First-principles data

Q: What does r2SCAN give for Sc$_{\mathrm{V}}$ in CsCl-type VRu (1/16 substitution)?
A: The lattice constant a is 2.999 Å, the mean distance from the doped site to its 8 nearest neighbours is 2.668 Å and the change in volume per atom is 1.238 %.

Q: What does r2SCAN give for Ni$_{\mathrm{Ga}}$ (site 1 of 2) in Mg$_{3}$Ga$_{2}$Si$_{3}$N$_{8}$ (P-4) (1/4 substitution)?
A: The lattice constant a is 4.505 Å, the lattice constant c is 8.493 Å, the mean distance from the doped site to its 4 nearest neighbours is 1.938 Å and the change in volume per atom is -0.129 %.

Q: What does r2SCAN give for vanadium on the Ta site in TaNi$_{3}$ (P6$_{3}$/mmc) (1/6 substitution)?
A: The lattice constant a is 5.066 Å, the lattice constant c is 4.248 Å, the mean distance from the doped site to its 12 nearest neighbours is 2.532 Å and the change in volume per atom is -1.449 %.

Q: What does r2SCAN give for N substituting for O (site 1 of 4) in Zr2TiGeO8 (Cmm2) (1 in 16)?
A: The lattice constant a is 6.611 Å, the lattice constant b is 6.648 Å, the lattice constant c is 6.236 Å, the mean distance from the doped site to its 3 nearest neighbours is 2.071 Å and the change in volume per atom is 0.549 %.

Q: What does r2SCAN give for Ge substituting for Al in Zn3GaAlN4 (Cc) (16.7% Ge)?
A: The lattice constant a is 14.40 Å, the lattice constant b is 6.444 Å, the lattice constant c is 5.639 Å, the mean distance from the doped site to its 4 nearest neighbours is 1.888 Å and the change in volume per atom is 0.821 %.

Task: estimate the r2SCAN result for Fe$_{\mathrm{Pt}}$ (site 3 of 3) in NbV$_{4}$Pt$_{5}$ (P4/mmm) (10% Fe-doped).
Answer: lattice constant a 2.706 Å, lattice constant c 19.40 Å, mean distance from the doped site to its 12 nearest neighbours 2.645 Å and change in volume per atom -1.574 %

Task: estimate the r2SCAN result for In$_{2}$Te (Cmcm).
Answer: lattice constant a 4.394 Å, lattice constant b 13.14 Å, lattice constant c 6.389 Å, density 6.429 g/cm³, mean distance to the nearest neighbour 3.073 Å and shortest distance between two atoms 3.059 Å
In the lab, In2Te (phase not stated) shows a density of 6.47 g/cm³.

Task: estimate the r²SCAN+D3(BJ) result for LaHCl$_{2}$ (P6$_{3}$/mmc).
Answer: lattice constant a 4.035 Å and lattice constant c 12.90 Å

Q: What does r2SCAN give for vanadium on the Ti site (site 1 of 3) in Ti$_{5}$Mo$_{2}$C$_{7}$ (R-3m) (6.67% V-doped)?
A: The lattice constant a is 3.053 Å, the lattice constant c is 52.66 Å, the mean distance from the doped site to its 6 nearest neighbours is 2.128 Å and the change in volume per atom is -0.559 %.

Q: What does r2SCAN give for WMoSiGe$_{3}$ (Cm)?
A: The lattice constant a is 8.737 Å, the lattice constant b is 3.291 Å and the lattice constant c is 6.592 Å.

Q: What does r2SCAN give for Ir$_{\mathrm{Mg}}$ in cubic magnesium peroxide (1/8 substitution)?
A: The lattice constant a is 4.852 Å, the mean distance from the doped site to its 6 nearest neighbours is 2.016 Å and the change in volume per atom is 1.653 %.

Q: What does r2SCAN give for silver indium telluride (P-4m2)?
A: The lattice constant a is 4.543 Å and the lattice constant c is 6.595 Å.